DFT results

[PBEsol] Na2MgZrSeS3 [Pm]: CBM effective mass = 0.46 m_0